DFT results

* Sn₂Ge₂SSeTe₂ [Pm, #6], 4 + 4 superlattice: rev-vdW-DF2 mean distance from Ge to its 3 nearest neighbours 2.689 Å, mean distance from Sn to its 3 nearest neighbours 2.856 Å